## LuAu4(101) surface in I4/m, tetragonal, film thickness 10.5 Å
BEEF-vdW results
average DOS within approximately ±0.2 eV of the Fermi level: 0.367 states/eV per atom

## Ru2IrNiAl4 in Pmm2
r²SCAN results
average DOS within approximately ±0.4 eV of the Fermi level: 0.255 states/eV per atom

## Ti2NbMo3 in C2, monoclinic, Hf(Mo) defect (next to 6 Mo, 4 Nb and 4 Ti), 1 out of 12
PBEsol results
average DOS within approximately ±0.4 eV of the Fermi level: 1.032 states/eV per atom

## ZnCdHg3STe4 in Cm, monoclinic
Stillinger-Weber (force field) results
V/N: 31 A^3/atom

## La3Ag2Al4, (001)-oriented slab, ca. 8 Å thick, in the ordered crystal's own setting, outermost Al sites occupied by Zn
PBEsol results
average DOS within approximately ±0.2 eV of the Fermi level: 0.836 states/eV per atom

## KUF6(11-20) surface in R-3, rhombohedral, film thickness 11.5 Å
HISS results
theoretical electronic band gap: 5.6 eV

## SrMgPd2 in R-3m, rhombohedral
r²SCAN results
V/N: 23 A^3/atom

## Ti4CP2N(11-20) surface in P-3m1, trigonal, film thickness 6.3 Å
LDA results
theoretical electronic band gap: 0.0 eV

## Ti3FeIr2(110) surface in P4/mmm, tetragonal, film thickness 8.2 Å
r²SCAN results
remark: doubtful
surface energy per unit area: 2.1 J/m²

## Zr4Rh4Sb3As in P-43m
PBEsol results
optical anisotropy Δn (ne − no): 0.000

## YbCo3 in R-3m, rhombohedral, Ru(Co) defect (site 2 of 3), doped with 11.1% ruthenium
optB88-vdW results
remark: 4f moments left out
average DOS within approximately ±0.4 eV of the Fermi level: 1.373 states/eV per atom
near-EF spin polarization: -44.03 %
total spin magnetic moment of the cell: 9.792 Bohr magnetons
maximum spin magnetic moment on a single atom: 1.569 Bohr magnetons

## Sr2Pd4PAs3 in P-4m2, tetragonal, neutral v(As) defect (4-fold site), 40-atom cell, chemical potentials of the pure elements
MS-B86bl results
remark: doubtful: it includes the strain energy of another functional's geometry
formation enthalpy: 1.0 eV

## Cd4HgSe2Te3(010) surface in R3m, rhombohedral, film thickness 9.0 Å
PET-OMat-S (machine-learned potential) results
surface energy per unit area: 0.2 J/m²

## Y5CN4 in R-3m
r2SCAN+SOC results
average DOS within approximately ±0.4 eV of the Fermi level: 0.236 states/eV per atom

## BaFeSi3(100) surface in I4mm, tetragonal, film thickness 12.7 Å
HSE06 results
average DOS within approximately ±0.2 eV of the Fermi level: 0.198 states/eV per atom
near-EF spin polarization: -11.89 %
maximum spin magnetic moment on a single atom: 2.804 Bohr magnetons

## CaCoC2O6 in R-3, rhombohedral, S(O) defect, 1 out of 24
r²SCAN results
total spin magnetic moment of the cell: 12 Bohr magnetons
maximum spin magnetic moment on a single atom: 2.672 Bohr magnetons

## TiNb2Mo3(110) surface in P4/mmm, tetragonal, film thickness 9.0 Å
BEEF-vdW results
remark: doubtful: it includes the strain energy of another functional's geometry
surface energy per unit area: 2.5 J/m²

## Sn2SiN4 in Imma, orthorhombic
PBEsol results
remark: doubtful
static relative permittivity: 17

## ThSe2Cl2 in C2/m, monoclinic, ultrathin sheet, 1 layer thick
rVV10 results
IP: 6.1 eV

## MgCu3Ga2 in P63/mmc
PET-OMat-S (machine-learned potential) results
V/N: 15 A^3/atom

## B2 MnPd in Pm-3m, Pt substituting for Pd, 1 in 16
HSE03 results
average DOS within approximately ±0.4 eV of the Fermi level: 0.373 states/eV per atom
total spin magnetic moment of the cell: 0.000 Bohr magnetons
maximum spin magnetic moment on a single atom: 4.402 Bohr magnetons

## Al3As2Sb in P63mc, hexagonal
PBEsol results
enthalpy of formation: -0.3 eV atom⁻¹

## Ru2Al3 in I4/mmm, tetragonal, Mo(Ru) defect, 1 out of 10
rVV10 results
remark: doubtful: it includes the strain energy of another functional's geometry
substitutional energy: 1.7 eV

## LaIrPtSi2 in P4/nmm, tetragonal
r²SCAN results
lattice parameter a: 4.220 Å
unit-cell parameter c: 10.03 Å
crystal density: 10.83 g/cm^3
average nearest-neighbor distance ⟨dNN⟩: 2.604 Å
shortest nearest-neighbor distance: 2.449 Å